Li23Zr12N23 (space group P31m)
functional: HSE06
calculated band gap with spin-orbit coupling: 1.60 eV

Rb6K2Na3InAl4F24 (space group R3m)
functional: HSE06
calculated band gap with spin-orbit coupling: 6.24 eV

YBiSc2(BO3)4 (space group P-1)
functional: HSE06
calculated band gap with spin-orbit coupling: 4.36 eV

CsTaW6S14 (space group P-6)
functional: HSE06
calculated band gap with spin-orbit coupling: 1.97 eV